{"formula": "the gas-phase reaction Ta(iPr)F4 → TaF4 + iPr", "xc": "ωB97M-V//PBE0-D3(BJ)", "BDE_298 [kJ/mol]": 257.5, "reaction Gibbs energy, ΔrG, at T = 298 K and p = 1 bar [kJ/mol]": 204, "reaction Gibbs energy, ΔrG, at T = 500 K and p = 1 bar [kJ/mol]": 167, "reaction Gibbs energy, ΔrG, at T = 700 K and p = 1 bar [kJ/mol]": 130}
{"formula": "the gas-phase dissociative ionization e⁻ + InMeF2 → InF2⁺ + CH3 + 2 e⁻", "xc": "ωB97M-V//ωB97X-D3(BJ)", "remark": "not checked against measurements", "thermochemical reaction threshold ΔE(0 K) [eV]": 11.74}
{"formula": "nitrogen-on-oxygen substitutional defect in amorphous indium-gallium-zinc oxide (In:Ga:Zn molar ratio of 2:3:1)", "case": "O site with nearest neighbors before doping at 1.88 and 2.02 Å (Ga), 2.12 Å (Zn) and 2.22 Å (In), EC − EF = 0, energies referred to ½N₂ and ½O₂", "xc": "HISS", "remark": "a learned potential made the glass; not checked against measurements, and a related check on crystals missed; one site in one model", "formation energy in charge state +1 [eV]": 6.87, "formation energy in charge state -1 [eV]": 3.35}
{"formula": "Hg at the Σ9 (221)[1-10] symmetric tilt grain boundary in fcc Al", "case": "substituting for Al 2.5 Å from the boundary plane, one solute atom per 0.96 nm²", "xc": "r²SCAN", "remark": "this method missed its lab check", "impurity segregation energy with respect to the substitutional position in bulk Al (negative = attractive) [eV]": -0.27}
{"formula": "N₂O/Si(100)-(2×1)-Cl (one Cl bonded to each dimer atom)", "case": "coverage 0.85 per nm², reacted: split into N2 (unbound) and O (on Si), 1 N-O bond opened", "xc": "r2SCAN+rVV10", "remark": "not checked against measurements; other products may be lower", "reactive adsorption energy E_ads vs. gas-phase adsorbate (more negative = stronger binding) [eV]": -4.78}
{"formula": "reaction Pt(CH3)3(Cp)* → Pt(CH2)(CH3)2(Cp)* + H* on Si-terminated PtSi(011) (axes b < a < c)", "xc": "harmonic transition-state theory on rev-vdW-DF2", "remark": "this method missed its lab check on barriers", "200 °C forward rate constant, log10(k/s⁻¹)": 1.1, "300 °C forward rate constant, log10(k/s⁻¹)": 3.0, "400 °C forward rate constant, log10(k/s⁻¹)": 4.3, "log10 of the reverse reaction rate per site in s⁻¹ at unit coverages and 300 °C": -15.4, "log₁₀ of the surface reaction probability per collision from the gas phase at 300 °C": -8.1}
{"formula": "bare (0001)-oriented ruthenium surface", "case": "O atom (bonded to Mo, and to Ru of the surface; one of 2 alike) of intact adsorbed MoO2Cl2, surface coverage 0.99 nm⁻²", "xc": "r2SCAN on r2SCAN+rVV10 geometries", "remark": "partly dissociated, with a bond stretched by over 18%; at best metastable, as a reacted form is lower", "net Bader charge of the oxygen atom in the ground state [e]": -0.89, "Bader charge of O with the core hole (hole charge included) [e]": -0.64, "ΔN_Bader of the adsorbate (core-hole state minus ground state, overestimates charge transfer)": 0.84}
{"formula": "COOH adsorbed on Si-terminated Mo5Si3(110)", "xc": "optB88-vdW//rev-vdW-DF2", "remark": "the same calculation in rev-vdW-DF2 missed its lab check", "ΔE_form with H₂O, CH₄ and H₂ gases as the energy reference [eV]": 1.02}
{"formula": "gaseous Ti(SiH3)(OMe)3", "case": "name: trimethoxo(silyl)titanium", "xc": "binary-encounter-Bethe (BEB) theory on Hartree-Fock orbitals with an ωB97M-V threshold", "remark": "not checked against measurements; Hartree-Fock's electronic state may differ from DFT's", "maximum of the total ionization cross section σ_ion(E) for electron collisions [Å²]": 20.1, "energy of the electron-impact ionisation cross-section maximum [eV]": 80}
{"formula": "interstitial Cs in amorphous InGaZnO₄", "case": "total cell charge +1, mean over cells of the lowest-energy site", "xc": "r²SCAN", "remark": "this method missed its lab check; a learned potential made the glass", "nearest-neighbor distance of Cs [angstrom]": 2.74}
{"formula": "indium(III) phosphide", "sg": "F4̄3m", "case": "Ge replacing P at the coherent twin interface with (111) twin plane, rotation twin, q = -1, ΔE = E(defect at twin) − E(defect in bulk on the polar fault's lower-energy side)", "xc": "HSE06 on r2SCAN geometries (VASP)", "remark": "not checked against measurements; uncertain by about 0.005 eV from the potential step across the fault", "site energy ΔE in a hexagonal (h) stacking environment, 1.3 Å from the centre of the planar defect towards the cation-terminated face [eV]": 0.020, "relative energy of the site in a cubic-stacked layer 2.1 Å from the fault centre towards the anion-terminated face [eV]": 0.007}
{"formula": "CH₃CH* dissociation to CH₃C* + H* at the (111) surface of rhodium", "xc": "r2SCAN+rVV10//rev-vdW-DF2", "remark": "the same calculation in rev-vdW-DF2 missed its lab check; the slab's lower magnetic state isn't used", "barrier height from the adsorbed reactant to the transition state [eV]": 0.01}